Simulation summary

rev-vdW-DF2 predicts that Al/Ru-terminated RuAl(110) with adsorbed CH₂ has a nearest surface Ru distance from adsorbate C of 2.10 angstrom, a nearest surface Al distance from adsorbate C of 2.21 angstrom and a maximum C-H bond length within the adsorbate of 1.12 angstrom.
rev-vdW-DF2 gives Ru(MeCp)2 adsorbed on Ru(0001) precovered with 10.1 H per nm² (supercell area of 1.59 nm²) (remark: the search may have missed a lower arrangement of the layer) a nearest surface Ru distance from adsorbate C of 2.32 angstrom, a nearest surface Ru distance from adsorbate H of 1.93 angstrom, a maximum Ru-C bond length within the adsorbate of 2.22 angstrom, a max. C-C bond length (adsorbate) of 1.50 angstrom and a C–H bond distance in the adsorbate of 1.16 angstrom.